Calculated properties

monoclinic FO4Sn2V [P21/c, monoclinic]; r2SCAN+rVV10; density ρ: 5.80 g/cm^3; energy relative to competing phases: 43 meV per atom
trigonal O5Pt2Se [P3m1, trigonal]; r2SCAN+rVV10; density ρ: 8.26 g/cm^3; energy relative to competing phases: 238 meV per atom; energy of cohesion: 4.10 eV/atom; DOS(EF): 0.18 per eV per atom
Ga2Sn2O3 [P2/m]; r2SCAN+rVV10; density ρ: 6.14 g/cm^3; energy relative to competing phases: 172 meV per atom; energy of cohesion: 4.44 eV/atom; DOS(EF): 0.12 per eV per atom
tetragonal CuNiPd2 [P4/mmm, tetragonal]; r2SCAN; density ρ: 10.61 g/cm^3; energy relative to competing phases: 31 meV per atom; energy of cohesion: 4.23 eV/atom; DOS(EF): 0.80 per eV per atom
hexagonal CoSnTh [P-62m, hexagonal]; PBEsol; density ρ: 11.13 g/cm^3; energy relative to competing phases: -69 meV per atom; DOS(EF): 0.28 per eV per atom
orthorhombic InSi6 [Cmmm, orthorhombic]; r2SCAN; density ρ: 3.18 g/cm^3; energy relative to competing phases: 22 meV per atom; energy of cohesion: 4.32 eV/atom; DOS(EF): 0.08 per eV per atom
monoclinic GeNaO5Ru [C2/c, monoclinic]; r2SCAN; density ρ: 4.81 g/cm^3; energy relative to competing phases: 6 meV per atom; energy of cohesion: 4.74 eV/atom
trigonal Hg4Po3Te [P3121, trigonal]; r2SCAN+rVV10; density ρ: 9.97 g/cm^3; energy relative to competing phases: 4 meV per atom; energy of cohesion: 1.67 eV/atom
orthorhombic Al6In5O18Sm [Pmc21, orthorhombic]; HSE06; density ρ: 6.59 g/cm^3; energy relative to competing phases: 60 meV per atom
tetragonal BeP2 [I41/amd, tetragonal]; r2SCAN; density ρ: 2.51 g/cm^3; energy of cohesion: 3.86 eV/atom; DOS(EF): 0.009 per eV per atom [experiment: BeP2 (phase not stated): density = 2.49 g/cm³]
monoclinic CuO5TeTi [P21/c, monoclinic]; r2SCAN+rVV10; density ρ: 5.34 g/cm^3; energy relative to competing phases: 62 meV per atom; energy of cohesion: 5.06 eV/atom
orthorhombic Fe5O8 [Pmna, orthorhombic]; r2SCAN+U; density ρ: 4.70 g/cm^3; energy relative to competing phases: 80 meV per atom
tetragonal In2O6Ru [P42/mnm, tetragonal]; r2SCAN; density ρ: 6.46 g/cm^3; energy relative to competing phases: 81 meV per atom; energy of cohesion: 4.48 eV/atom; DOS(EF): 0.25 per eV per atom
Pt3Ge5 [P63/mmc]; r2SCAN; density ρ: 11.02 g/cm^3; energy relative to competing phases: 56 meV per atom; energy of cohesion: 4.88 eV/atom; DOS(EF): 0.29 per eV per atom
orthorhombic BCo2Ga [Amm2, orthorhombic]; r2SCAN; density ρ: 8.20 g/cm^3; energy relative to competing phases: 156 meV per atom; energy of cohesion: 4.70 eV/atom; DOS(EF): 0.32 per eV per atom
AuBO2 [Pnma]; r2SCAN; density ρ: 5.42 g/cm^3; energy relative to competing phases: 211 meV per atom; energy of cohesion: 5.23 eV/atom
orthorhombic MnO4Ti [Pmn21, orthorhombic]; r2SCAN+U; density ρ: 4.68 g/cm^3; energy relative to competing phases: 9 meV per atom
monoclinic GeTa5 [Cm, monoclinic]; r2SCAN; density ρ: 15.40 g/cm^3; energy relative to competing phases: 103 meV per atom; energy of cohesion: 7.40 eV/atom; DOS(EF): 0.83 per eV per atom
LiNiO2 [P21/c]; r2SCAN+U; density ρ: 4.84 g/cm^3; energy relative to competing phases: 4 meV per atom [experiment: LiNiO2 (layered, R-3m): density = 4.8 g/cm³ (theoretical (crystallographic) density)]
Nb5N4 [R-3m]; r2SCAN; density ρ: 8.19 g/cm^3; energy relative to competing phases: 153 meV per atom; energy of cohesion: 6.79 eV/atom; DOS(EF): 0.64 per eV per atom
monoclinic BNiSb2 [P2/m, monoclinic]; r2SCAN+rVV10; density ρ: 7.27 g/cm^3; energy relative to competing phases: 162 meV per atom; energy of cohesion: 4.19 eV/atom; DOS(EF): 0.32 per eV per atom
cubic NTh [Pm-3m, cubic]; r2SCAN; density ρ: 13.28 g/cm^3; energy relative to competing phases: 789 meV per atom; energy of cohesion: 6.30 eV/atom; DOS(EF): 0.39 per eV per atom [experiment: NTh (Fm-3m): density = 11.9 g/cm³, cohesive energy = 1426 kJ/mol (heats of formation)]
orthorhombic VZnZr [Imma, orthorhombic]; r2SCAN; density ρ: 6.71 g/cm^3; energy relative to competing phases: 51 meV per atom; energy of cohesion: 4.11 eV/atom; DOS(EF): 0.76 per eV per atom
monoclinic NiO5Sn2 [P21/c, monoclinic]; r2SCAN+U+rVV10; density ρ: 6.89 g/cm^3; energy relative to competing phases: 37 meV per atom